When the reaction O-[C4H12NSi]* + Hf(NO3)4 → O-Hf(NO3)3* + [C4H12NSi]NO3 at a full inhibitor layer of bis(dimethylamino)dimethylsilane (bound by SiMe2(NMe2)2 + H* → SiC4H12N* + C2H7N; 2.1 per nm²), less one molecule per cell, on amorphous SiO$_{2}$ film surface with an areal OH density of 4.1/nm² (1.45 nm² supercell, gas pressure 10 Pa) is calculated with transition-state theory on r2SCAN+rVV10 (remark: not checked against measurements; one patch of a glass that a learned potential made; the reference layer relaxed to a lower form; the slab has a lower form; with estimated vibrations), the log10 of the forward prefactor in s⁻¹ at 250 °C, with the adsorbed state as the initial state is 11.1 and the base-10 logarithm of the unimolecular rate constant from the adsorbed state in s⁻¹ at 250 °C is -7.6.
We ran transition-state theory on r2SCAN+rVV10 on the reaction Hf(NEtMe)4 → Hf(NEtMe)3* + NEtMe* (Hf(NEtMe)4 = tetrakis(ethylmethylamido)hafnium) at a full inhibitor layer of butanethiol (bound by BuSH → C4H9S* + ½ H2; 5.7 per nm²) on clean (0001) surface of ruthenium (1.57 nm² supercell, gas pressure 10 Pa) (remark: not checked against measurements; a surface atom is drawn up, over an unknown barrier; from a constrained structure, not a true saddle; the top may be a constrained point on the way into the layer; with estimated vibrations) and found that its log10 of the forward prefactor in s⁻¹ at 250 °C, with the adsorbed state as the initial state is 9.7 and its base-10 logarithm of the unimolecular rate constant from the adsorbed state in s⁻¹ at 250 °C is -64.2.
When the reaction [C5H7O2]* + HfCp2Cl2 → Cl* + [C5H7O2]Hf(C5H5)2Cl* (HfCp2Cl2 = dichlorobis(cyclopentadienyl)hafnium) at a full inhibitor layer of acetylacetone (enol) (bound by Hacac → C5H7O2* + ½ H2; 2.7 per nm²) on clean (110) surface of tungsten (1.48 nm² supercell, gas pressure 10 Pa) is calculated with transition-state theory on r2SCAN+rVV10 (remark: not checked against measurements; an unconfirmed saddle; with estimated vibrations), the log10 of the forward prefactor in s⁻¹ at 250 °C, with the adsorbed state as the initial state is 12.0 and the base-10 logarithm of the unimolecular rate constant from the adsorbed state in s⁻¹ at 250 °C is -8.9.